First-principles data

## aqueous Si(OSiH3)(OH)2-OSiH3 + HF + H3O⁺ reaction (Si–O cleavage, SiO2 cluster model), 1 M pre-complexed etchant, +3 explicit H2O, associative route
ωB97M-V/SMD//B3LYP-D4 results
remark: this method missed its lab check; the change with temperature is unreliable
Gibbs free energy barrier at 80 °C (largest rise from the reactants or any preceding minimum): 80.0 kJ mol⁻¹
log₁₀(k_TST/s⁻¹) per bond (80 °C, [preassociated etchant] = 1 M): 1.0

## L1_2 Al3Sc(111) homojunction at an interfacial B coverage of 8.1 atoms nm⁻², stacking from bottom to top, close-packed rows parallel, leads aligned
PBEsol results
remark: the same calculation in r2SCAN missed its lab check; an idealized interface; a lower structure may exist
minimum work of separation: 2.41 J/m²

## the fourth transition state in the aqueous cleavage of the Si-N bond of Si(NHSiH3)2(NH2)-NHSiH3 (a cluster model of silicon nitride) by acid hydrolysis with H3O⁺, 3 further explicit waters, etchant at 1 mol/L, associative path; at this point: Si-N breaks
B3LYP-D4/C-PCM results
Si-N bond distance (bond to the leaving group): 2.600 Å
abs(ν_imag): 111 cm-1

## glassy InGaZnO4, O atom (bonded to 1 Ga and 2 Zn; 2.93 Å from the defect) at interstitial H (charge -1; as H on metal; nearest metals Zn at 1.7 Å, Zn at 1.7 Å, In at 2.6 Å, Ga at 3.3 Å and Zn at 3.3 Å)
LAK on r²SCAN geometries results
remark: such values missed their lab check; a learned potential made the glass; usually not the lowest form at this charge
¹⁷O NMR quadrupolar coupling parameter C_Q: 4.33 MHz

## *(CH3)3CNH2 → *(CH3)3CNH + *H on t-MoSi2(112) (tetragonal phase, Si-terminated)
optB88-vdW//rev-vdW-DF2 results
remark: the same calculation in rev-vdW-DF2 missed its lab check
intrinsic activation energy of the surface step, from the adsorbed reactant: 1.01 eV
TS energy vs. gas-phase reactant: -0.40 eV

## a-In-Zn-O (cation ratio In:Zn = 1:2), Zn atom (bonded to 4 O; 3.58 Å from the defect) at interstitial H (charge -1; as a hydroxyl; nearest metals Zn at 2.5 Å, Zn at 2.5 Å, In at 2.5 Å, Zn at 2.6 Å and Zn at 2.8 Å)
LAK on r²SCAN geometries results
remark: such values missed their lab check; a learned potential made the glass; metals trap two of the electrons, and in HSE06 such forms are almost never as stable as charge +1
nuclear quadrupole coupling constant C_Q of ⁶⁷Zn: 37.7 MHz

## wurtzite indium nitride (P63mc), vanadium atom occupying an In lattice site
HSE06 results
shortest V–N separation, defect charge +2: 1.83 Å
off-center distance of the V dopant, charge state +2: 0.01 Å

## CH3CH(CH3)NCHCHNH adsorbed on NiSi(111) exposing both Ni and Si atoms
optB88-vdW//rev-vdW-DF2 results
remark: the same calculation in rev-vdW-DF2 missed its lab check on binding energies; the surface itself rearranges
harmonic ΔG_ads at 200 °C, 10 Pa: -1.96 eV
harmonic ΔG_ads at 300 °C, 10 Pa: -1.63 eV
harmonic ΔG_ads at 400 °C, 10 Pa: -1.30 eV

## amorphous mixed oxide of indium, gallium and zinc in the atomic proportions 2:1:3, Zn atom (bonded to 4 O; to 5 O without the defect; 2.02 Å from the defect) at an O vacancy (charge 0; the missing O was bonded to 1 In, 2 Ga and 1 Zn; nearest metals Ga at 1.5 Å, In at 1.9 Å, Zn at 2.0 Å, Ga at 2.4 Å and In at 3.2 Å)
r2SCAN results
remark: such values missed their lab check; a learned potential made the glass
nuclear quadrupole coupling constant C_Q of ⁶⁷Zn: 13.1 MHz
ηQ: 0.25

## gas-phase dissociation Al(vinyl)2 → Al(vinyl) + C2H3
r²SCAN-D4//ωB97X-D3(BJ) results
remark: not checked against measurements
bond dissociation energy (BDE) at 0 K: 2.34 eV

## niobium interstitial in amorphous Ta4N5, initially placed in the largest voids and relaxed, averaged over sites
RPBE on r²SCAN geometries results
remark: not checked against measurements; a learned potential made the glass
solution energy referenced to bulk Nb: -0.02 eV

## adsorbed Cu monomer at a type-B step (triangular microfacet) on Rh(111)
r²SCAN+rVV10 results
remark: this method missed its lab check on barriers; the slab's magnetism may be an artefact
terrace hopping barrier, upper terrace: 0.125 eV
Ed for hopping along the lower side of the step edge: 0.483 eV
Ea for step descent by hopping (initial state at the upper step edge): 0.560 eV
additional step-edge barrier for hopping down, taken as descent saddle energy minus terrace saddle energy: 0.485 eV
Ea for step descent by exchange (initial state at the upper step edge): 0.590 eV
additional step-edge barrier for exchange descent, taken as descent saddle energy minus terrace saddle energy: 0.514 eV

## Pca21-phase ZrO2 doped with 6.25% Y and 6.25% Sc (cation-site basis) and containing 3.12% compensating O vacancies (O-site basis), cell and ions relaxed to zero stress, single Zr28Y2Sc2O62 SQS cell
r²SCAN+rVV10 results
remark: a more distorted form of the stress-free polar phase is lower
Bader charge of Y (average): 2.24 e
Bader charge of Zr (average): 2.68 e
Bader charge of Sc (average): 2.12 e
Bader charge of O (average): -1.35 e

## C40 tantalum digermanide, r²SCAN geometry
r²SCAN + Boltzmann transport with a constant mean free path results
remark: this method missed its lab check
Hall carrier concentration nH at 295 K (from the magnitude of the mean RH): 1.56 ×10²² cm⁻³
μH(295 K) per nm of mean free path: 2.30 cm² V⁻¹ s⁻¹

## (001)-(2×1) surface of Si, clean away from the reaction site, reaction GeH3* → GeH2* + H* (decomposition of an adsorbed fragment; the group's H moves to a surface Si atom that is three or more bonds from its site, and its Ge atom bonds to a surface Si atom that is two bonds from its site) at the two atoms of one dimer (Ge-GeH3 and Ge-H), A = 2.36 nm² per surface cell
r²SCAN+rVV10 results
remark: a bare dimer is flat rather than buckled in some state
difference in zero-point energy between products and reactants (products minus reactants): 0.02 eV

## alpha-alumina, Na_Al, lowest formation energy configuration for each q
HSE06 results
remark: the supercell may bias an open shell's anisotropy; not checked against measurements
dΔE_f/dε for (001) in-plane biaxial strain (positive in tension), q = -1, εF = 0 at the VBM: -316 meV/%
minimum ∂E_form/∂ε over orientations, uniaxial tension along [100] with lateral relaxation, charge state -1, Fermi level at Ev: -142 meV/%
maximum strain derivative of the defect formation energy over orientations, uniaxial tension along [100], charge state -1, Fermi level at the VBM: -89 meV/%

## polar orthorhombic ZrO2 (space group 29) with a cation-site Ti fraction of 6.25%, stress-free, one SQS (Zr30Ti2O64), homogeneous switching, polar layers become spacers and spacers become polar
PBEsol results
remark: not checked against measurements
total energy change on polarization reversal with the dopant configuration frozen: 0.0 meV per formula unit
Psp (half the switching charge along c): 53.7 μC/cm2

## cubic rhodium aluminide (RhAl) (Pm-3m), suspended 0.49 nm diameter [110]-oriented nanowire, 6-atom Al3Rh3 repeat unit, axial transport at 300 K
r2SCAN results
remark: not checked against measurements
ballistic conductance Gb with EF shifted by -0.2 eV: 2.90 G₀
ballistic conductance Gb with EF shifted by -0.1 eV: 1.27 G₀
ballistic conductance Gb with EF shifted by +0.1 eV: 0.802 G₀
ballistic conductance Gb with EF shifted by +0.2 eV: 1.77 G₀

## clean TiN(100), surface Ti atom (bonded to 5 N, and to F of the adsorbate; 0.1 Å below the adsorbate-free surface's top heavy atom; one of 4 alike) beside intact adsorbed HfF4, surface coverage 0.86 nm⁻²
PBEsol ΔSCF on r²SCAN+rVV10 geometries results
remark: its lab check passed, but had no case like this; its calibration, in a metal, may not carry over
Ti 2p3/2 XPS peak position on a Fermi-referenced binding-energy scale calibrated with one measured line: 454.81 eV

## Ti in the Σ11 (113) symmetric grain boundary with a [1-10] tilt axis in bcc Mo, solute in place of Mo, solute density per area 1.01 nm⁻²
PBEsol + Landauer transport results
remark: the same calculation in r2SCAN missed its lab check on pure metals' clean boundaries; may not be converged
ΔγGB (specific resistance change from the clean GB): -0.007 fΩ m²
RA product: 0.810 fΩ m²
average electron reflection coefficient: 50.5 %
Landauer–Büttiker conductance per unit area: 0.6236 ×10¹⁵ S/m²

## single Fe adatom on suspended graphene containing a H-passivated divacancy, one H on each of its 4 edge atoms, at the first-order saddle point of the penetration path
r²SCAN+rVV10 results
E_def of the sheet: 1.55 eV

## B2 RuAl (Pm-3m), Ir on Al's site
PBEsol results
remark: not checked against measurements
isotropic elastic dipole (positive for lattice expansion): 3.3 eV

## α-cristobalite SiO2(101) surface with a coverage of 4.9 F/nm², etch step (*O)3SiF + Cl(g) → (*O)2SiClF + *O• (Cl• breaking the Si-O back bond, from the Si side), simulation cell of 1.63 nm²
rev-vdW-DF2//r²SCAN+rVV10 results
remark: r2SCAN+rVV10 missed its lab check on barriers; a lower path may exist; semilocal DFT tends to lower or remove radicals' barriers; without the halogen atom's spin-orbit coupling
energy of the transition state with respect to the infinitely separated reactants: 0.98 eV

## clean (110) surface of tungsten, MoOCl4 adsorbed on a full inhibitor layer of trimethoxy(propyl)silane (bound by Si(nPr)(OMe)3 → SiC5H13O2* + CH2O* + ½ H2; 2.0 per nm²), A = 1.48 nm² per cell
transition-state theory on rev-vdW-DF2//r²SCAN+rVV10 results
remark: not checked against measurements; each molecule is taken to wait as the bound ion; the adsorbed precursor is ionized, so this holds only at about one per cell; with estimated vibrations
Arrhenius parameter Ea of molecular desorption at 400 °C: 2.33 eV
decadic logarithm of the molecular desorption rate constant in s⁻¹ at 250 °C: -5.9
decadic logarithm of the molecular desorption rate constant in s⁻¹ at 400 °C: -0.8
decadic logarithm of the molecular desorption rate constant in s⁻¹ at 550 °C: 2.3

## HNMe2 adsorbed on β-Si3N4(0001) with 6.0 F and 6.0 NH per nm², non-dissociative adsorption, θ = 0.67 nm⁻²
RPBE-D3//r²SCAN+rVV10 results
remark: not checked against measurements
E_ads (negative for stable adsorption): -0.50 eV

## skutterudite cobalt triphosphide
optB88-vdW//rev-vdW-DF2 results
remark: not checked against measurements
formation energy per atom (from solid Co and black phosphorus): -0.50 eV per atom

## gaseous SiH3Cl, name: chlorosilane
B2GP-PLYP-D3(BJ)//ωB97X-D3(BJ) results
remark: not checked against measurements; the ion is at best metastable
vertical detachment energy of the anion: 1.78 eV

## P21/c Hf0.5Zr0.5O2 with 6.25% of the cations replaced by Y and 6.25% by Ta, cell and ions relaxed to zero stress, single Hf14Zr14Y2Ta2O64 SQS cell
HSE06 results
mean static dielectric constant at fixed strain: 18.6
smallest principal static relative permittivity, strain-clamped: 15.6
intermediate principal clamped static permittivity ε^S: 19.3
maximum principal value of the clamped static dielectric tensor (constant strain): 21.0

## aqueous oxidation of the Ge-H bond of GeH(GeH3)2-H (a cluster model of germanium) by H2O2 with NH3, 3 extra waters included explicitly, relative to the preassociated etchant at 1 M, single-step oxidation path
LC-ωPBE-D3(BJ)/SMD//B3LYP-D4 results
remark: this method missed its lab check; the change with temperature is unreliable; B3LYP-D4 and ωB97M-V disagree, so the saddle may be misplaced; ωB97M-V's barriers for Ge and SiGe are far above those from measured etch rates
log₁₀(k_TST/s⁻¹) per bond (80 °C, [preassociated etchant] = 1 M): -14.5

## monoclinic gallium oxide, (V_O + H_i) complex, O sublattice position coordinated by 3 Ga atoms, mean separation 1.91 Å, total spin magnetization 1 μB (charge state +2), 0 μB (charge state +1), metastable state of the +1 defect
r2SCAN results
remark: one charge is never the lowest (negative U); the pair isn't bound at some charges; the host also self-traps holes; such barriers missed their lab check, and real ones can be far lower
hole capture barrier from Marcus theory (initial charge state +1): 0.00 eV

## a-In-Ga-O (cation ratio In:Ga = 1:2), O atom (bonded to 3 Ga; 3.27 Å from the defect) at an O vacancy holding two H (charge +2; as one H on metal and a hydroxyl; the missing O was bonded to 4 Ga; nearest metals Ga at 1.8 Å, Ga at 2.0 Å, Ga at 2.2 Å, Ga at 2.2 Å and Ga at 3.3 Å)
r2SCAN results
remark: such values missed their lab check; a learned potential made the glass
¹⁷O NMR quadrupolar coupling parameter C_Q: 4.67 MHz
ηQ: 0.45

## gas-phase reaction Ag(OH) → Ag + OH
a collision-limit estimate on PBE0-D3(BJ) results
remark: not checked against measurements
upper limit of log10 k∞ (k∞ in s⁻¹) at 200 °C: -8.7
upper limit of log10 k∞ (k∞ in s⁻¹) at 300 °C: -4.5
upper limit of log10 k∞ (k∞ in s⁻¹) at 400 °C: -1.6